Computed values

formula; space group; case; method; remark; result
transition state of the gas-phase addition Ta((CH3)3CN)(N(CH3)2)3 + SiH4 → TaH(SiH3NC(CH3)3)(N(CH3)2)3; -; reaction path with 2S+1 = 1; ωB97X-D3(BJ); -; "magnitude of the imaginary frequency 168 cm-1; Ta-Si distance (additional bond between the two reactants) 2.90 Å; Ta-Si Mayer bond order (additional bond between the two reactants) 0.30; total Hirshfeld charge on the first reactant's atoms 0.22 e"
B-doped wurtzite AlN with B on 25% of cation sites, filling adjacent (0001) planes one after another; -; relaxed lattice, Al36B12N48 simulation cell; DFT (PBEsol); the same calculation in r2SCAN+rVV10 missed its lab check; "optical permittivity perpendicular to c 4.64; optical permittivity along c 4.73"
gaseous Ru(dmae)2; -; name: bis(2-dimethylaminoethoxo)ruthenium; ωB97M-V//ωB97X-D3(BJ); -; "Ru 4d share of the extra electron's orbital in the relaxed anion 72 %; Ru 5s share of the extra electron's orbital in the relaxed anion 18 %; root-mean-square radius of the extra electron's orbital in the relaxed anion 1.7 Å"
a-In–Ga–Zn–O with cation ratio In:Ga:Zn = 2:1:3; -; "O atom (bonded to 2 In and 1 Ga; 2.71 Å from the defect) at an O vacancy (charge 0; the missing O was bonded to 2 In and 2 Zn; nearest metals Zn at 1.6 Å, In at 1.7 Å, In at 2.4 Å, Zn at 2.4 Å and Zn at 3.7 Å)"; HSE06 on r2SCAN geometries; "such values missed their lab check; a learned potential made the glass"; quadrupole coupling C_Q of ¹⁷O 3.92 MHz
Ne + Ba system (two neutral atoms in free space); -; collision: head-on, energy: CM frame, electronic state: lowest found; scalar-relativistic MP2; "not checked against measurements; the basis may hold a barely bound electron too tightly"; distance of closest approach (at 3000 eV) 0.3401 Å
NH3 adsorbed at the a-SiO2 surface with an F density of 4.1 per nm²; -; undissociated, 0.69 molecules/nm²; r2SCAN+rVV10; "one small patch, and a learned potential made the glass; the surface is metastable, as it has a lower form"; "shortest bond from adsorbate N to surface Si 2.03 Å; shortest hydrogen bond (N-H···F, from the adsorbate's H to the acceptor) 2.01 Å; largest change in N-H bond length on adsorption 0.003 Å"
InGaZnO4 (R3m) with Ti on 25% of the In sites (3.1×10²¹ cm⁻³); -; crystal with Ga and Zn in separate layers, periodic array of neutral dopants, at the undoped r2SCAN lattice, no spin-orbit coupling; DFT (r2SCAN); "not checked against measurements; dopant states pin the Fermi level, so the carrier count is an estimate"; "mean energy of the second-lowest minority-spin Ti d level in the conduction band (above the valence band edge) 4.94 eV; bottom of the second-lowest minority-spin Ti d level in the conduction band (above the valence band edge) 3.82 eV; top of the second-lowest minority-spin Ti d level in the conduction band (above the valence band edge) 6.87 eV; filling of the second-lowest minority-spin Ti d level in the conduction band 0.0 %; share on Ti of the second-lowest minority-spin Ti d level in the conduction band 61 %"
diamond cubic Si; -; Cd_Si center, charge +1, spin 3/2, about Td symmetry, nucleus: Si with 4 Si at 2.35 to 2.36 Å, 5.97 Å from the atom with the most spin, mean of 12 alike; PBEsol on HSE06 geometries; -; net spin on the atom (in its Voronoi cell) 0.034 electrons
aqueous conversion of [Ni(C7H5O2)(H2O)5]⁺ (octahedral, triplet, ligand bound by 1 carboxyl O) to [Ni(C7H5O2)(H2O)4]⁺ (octahedral, triplet, ligand bound by 2 carboxyl O); -; "balanced by liquid water; ligand, in any protonation state: benzoate"; r2SCAN-D4/SMD//B3LYP-D4 with no outer waters; not checked against measurements; standard Gibbs energy change at 25 °C 7.5 kJ/mol
(32-53) twin boundary in WC-type WC; -; -; PBEsol + Landauer transport; the same calculation in r2SCAN missed its lab check on pure metals' clean boundaries; "specific resistance 6.01 fΩ m²; mean electron reflection probability 64.9 %; Landauer conductance per area 0.1080 ×10¹⁵ S/m²"
melt-quenched amorphous InGaZnO4 (quench rate 270 K/ps); -; "O atom (bonded to 2 In and 2 Ga; 2.82 Å from the defect) at interstitial H (charge -1; as a hydroxyl; nearest metals In at 2.6 Å, In at 2.7 Å, Ga at 2.8 Å, In at 2.8 Å and In at 3.0 Å)"; HSE06 on r2SCAN geometries; "such values missed their lab check; a learned potential made the glass; metals trap two of the electrons, and in HSE06 such forms are almost never as stable as charge +1; includes a lasting rearrangement of the glass"; quadrupole coupling C_Q of ¹⁷O 4.84 MHz
a-In–Ga–Zn–O with cation ratio In:Ga:Zn = 2:1:1; -; "O atom (bonded to 2 In and 1 Ga; 3.24 Å from the defect) at interstitial H (charge -1; as H on metal; nearest metals Ga at 1.6 Å, Zn at 2.4 Å, In at 2.7 Å, In at 3.3 Å and In at 3.3 Å)"; LAK on r2SCAN geometries; "such values missed their lab check; a learned potential made the glass; usually not the lowest form at this charge"; quadrupole coupling C_Q of ¹⁷O 4.43 MHz
Ga2O3 in the amorphous phase; -; O atom (bonded to 3 Ga at 1.88 to 2.06 Å), defect-free, melt-quenched sample 1; DFT (r2SCAN); "such values missed their lab check; a learned potential made the glass"; "quadrupole coupling C_Q of ¹⁷O 5.11 MHz; field-gradient asymmetry η 0.81"
Cu; No. 225; (111) cleavage through a layer of substitutional S on Cu sites, 4.52 S atoms/nm² (1 per 4 primitive surface cells), charge-neutral supercell, cleaved between atomic layers 2.06 Å apart; RPBE on rescaled r2SCAN geometries; the same calculation in r2SCAN missed its lab check; "change in the relaxed work of separation per S atom (its segregation energy from the crystal to the new surface, negative if it embrittles) -1.21 eV; relative change in the relaxed work of separation (from the pure crystal's) -37.4 %"
reaction H2O + GeCl(OH)3 → HCl + Ge(OH)4 in aqueous solution; -; solutes in molecular (undissociated) form, 1 M in pure water, implicit solvation only; PBE0-D3(BJ)/SMD//B3LYP-D4; checked against only a few measurements; Gibbs energy of reaction at 25 °C 31.4 kJ/mol
bare Ru(0001); -; "NH3 adsorbed on a full inhibitor layer of (dimethylamino)trimethylsilane (bound by SiMe3(NMe2) → SiC5H14N* + ½ H2; 1.9 per nm²), 1.57 nm² cell"; optB88-vdW//r2SCAN+rVV10; r2SCAN+rVV10 missed its lab check on layers' densities and losses; molecular adsorption energy (negative if bound) -0.72 eV
amorphous In-Ga-Zn oxide (In:Ga:Zn = 1:1:4); -; "O atom (bonded to 4 Zn; to 1 In and 3 Zn without the defect; 1.50 Å from the defect) at interstitial H (charge -1; as a hydroxyl; nearest metals Zn at 2.2 Å, Zn at 2.3 Å, In at 2.5 Å, Zn at 2.7 Å and Zn at 2.9 Å)"; LAK on r2SCAN geometries; "such values missed their lab check; a learned potential made the glass; metals trap two of the electrons, and in HSE06 such forms are almost never as stable as charge +1; includes a lasting rearrangement of the glass"; quadrupole coupling C_Q of ¹⁷O -1.90 MHz
single O2 molecule on freestanding graphene with a pore formed by removing one six-carbon ring and substituting O for the 6 edge atoms; -; activated complex for permeation; HSE06-D3(BJ) on r2SCAN+rVV10 geometries; -; net spin moment 2 μB
hydroxyl-covered (0001) face of alpha-Al2O3 with 15.3 bridged OH groups/nm²; -; gain peak (mostly the antisymmetric deformation of CH3 bonded to O) in the infrared difference spectrum (after less before, reacting groups only, field normal to the surface, 20 cm-1 line width) of the step O-H* + Hf(OMe)4 → O-Hf(OMe)3* + MeOH, supercell cross-section 1.4 nm²; r2SCAN+rVV10; "such values missed their lab check in r2SCAN+rVV10; the product may have lower forms"; harmonic wavenumber 1485 cm-1
O vacancy near the interface of a HfO2 and SiO2 bilayer on Si(001), HfO2 outermost; -; within the amorphous SiO2 layer adjoining the upper (001) silicon surface, at a distance of 0.1 Å from interface 1, 2 Si in the site's first shell; TASK; "one site in one model; the same calculation in HSE06 missed its lab check"; effective correlation energy U (charge -1) -1.93 eV
loss of H⁺ and 2 H2O from [Ti(H3SiO4)(OH)3(H2O)2] to form [TiO(H3SiO4)(OH)2]⁻ in water; -; ligand, in any protonation state: silicate; r2SCAN-D4/SMD//B3LYP-D4 with no outer waters and a literature proton hydration energy; "the same calculation in ωB97M-V/SMD missed its lab check; the method's mean absolute error on like measurements is 4.0 log units"; pKa at 25 °C 5.3
amorphous In-Ga-Zn oxide (In:Ga:Zn = 2:3:1); -; "Ga atom (bonded to 4 O; 3.17 Å from the defect) at interstitial H (charge +1; as a hydroxyl; nearest metals Ga at 2.4 Å, In at 2.6 Å, In at 2.9 Å, Zn at 3.0 Å and Ga at 3.1 Å)"; LAK on r2SCAN geometries; "such values missed their lab check; a learned potential made the glass; includes a lasting rearrangement of the glass"; quadrupole coupling C_Q of ⁷¹Ga 21.1 MHz
W2OsB2; No. 58; r2SCAN-relaxed structure, c < a < b; LAK; -; ballistic conductance per area (across the (111) plane) 0.600 ×10¹⁵ S/m²
I; No. 71; r2SCAN-optimized geometry with lattice parameters a < b < c; r2SCAN with spin–orbit coupling; "without dispersion, so weakly bound layers or chains may lie too far apart; the lattice has imaginary phonons at 295 K in one or more functionals"; "ballistic conductance per area (across the (001) plane) 0.0468 ×10¹⁵ S/m²; ballistic conductance per area (across the (100) plane) 0.738 ×10¹⁵ S/m²; ballistic conductance per area (across the (010) plane) 0.300 ×10¹⁵ S/m²; ballistic conductance per area (across the (110) plane) 0.632 ×10¹⁵ S/m²; ballistic conductance per area (across the (101) plane) 0.689 ×10¹⁵ S/m²; ballistic conductance per area (across the (011) plane) 0.270 ×10¹⁵ S/m²"